First-principles data

* B3MoNb (space group Cmcm, no. 63): DFT-r2SCAN average volume per atom 9.7 Å3/atom
* CoGaNi2 (space group I4/mmm, no. 139): DFT-r2SCAN average volume per atom 11.2 Å3/atom
* Mg3MnNi2 (space group Fd-3m, no. 227): DFT-r2SCAN average volume per atom 15.7 Å3/atom
* CuAgAl2 (space group Cmcm): DFT-r2SCAN average volume per atom 14.9 Å3/atom
* BrFGe (space group P21/m, no. 11): r²SCAN+rVV10 average volume per atom 23.0 Å3/atom
* HfLi2Rh2Sn2Ti (space group P-4m2, no. 115): DFT-r2SCAN average volume per atom 15.9 Å3/atom
* Na3PrS6Tm2 (space group C2/m, no. 12): DFT-r2SCAN average volume per atom 22.9 Å3/atom
* CuF8MnNa2 (space group C2/m, no. 12): r²SCAN+U average volume per atom 12.7 Å3/atom
* SrCuSi3 (space group I4mm): DFT-r2SCAN average volume per atom 17.9 Å3/atom
* Ca4CmO(BO3)3 (space group Cm, no. 8): DFT-r2SCAN average volume per atom 12.7 Å3/atom
* Al5CrRh6 (space group Immm, no. 71): DFT-r2SCAN average volume per atom 13.3 Å3/atom
* BeCCe2Si (space group P21/m, no. 11): DFT-r2SCAN average volume per atom 19.4 Å3/atom